First-principles data

We ran PBEsol ΔSCF on r2SCAN+rVV10 geometries on a surface Al atom (bonded to 5 O, and to O of the adsorbate; 0.9 Å below the adsorbate-free surface's top heavy atom) beside intact adsorbed acetylacetone (enol) on clean amorphous Al₂O₃ surface (adsorption density 0.90 nm⁻²) (remark: one small patch, and a learned potential made the glass; its calibration, in a metal, may not carry over; at best metastable, as a reacted form is lower) and found that its BE(Al 2p3/2) relative to E_vac of the surface prior to adsorption (single-line experimental calibration) is 79.97 eV.

When an Al atom (in C4H10AlO; bonded to C and O, and to 3 O of the surface) of reacted AlMe2(OiPr) (split into C4H10AlO (on Ga and O) and CH3 (on Ga)) on clean β-Ga₂O₃(010) surface (adsorption density 0.73 nm⁻²) is calculated with r2SCAN ΔSCF on r2SCAN+rVV10 geometries (remark: its lab check passed, but had no case like this; the surface is metastable, as it has a lower form; its calibration, in a metal, may not carry over; other products may be lower), the BE(Al 2p3/2) relative to E_vac of the surface prior to adsorption (single-line experimental calibration) is 79.08 eV.

When an Al atom (bonded to 3 C, and to O of the surface) of intact adsorbed AlMe3 on α-quartz-type SiO₂(10-10) with a vicinal silanol density of 7.6 per nm² (adsorption density 0.76 nm⁻²) is calculated with r2SCAN ΔSCF on r2SCAN+rVV10 geometries (remark: its lab check passed, but had no case like this; its calibration, in a metal, may not carry over), the BE(Al 2p3/2) relative to E_vac of the surface prior to adsorption (single-line experimental calibration) is 77.99 eV.

We ran RPBE ΔSCF on r2SCAN+rVV10 geometries on a surface Al atom (bonded to 2 Al, and to 3 F and Cl of the adsorbate; 1.9 Å above the adsorbate-free surface's top heavy atom) beside reacted ClF3 (split into Cl (on Al) and 3 × F (on Al)) on bare Al(111) (coverage 0.91 per nm²) (remark: its lab check passed, but had no case like this; other products may be lower) and found that its Al 2p3/2 BE (vs. E_F, one-point calibration to experiment) is 74.42 eV and its aluminum 2p3/2 core-electron binding energy shift (ΔCEBE) from the same level in the substrate is 1.78 eV.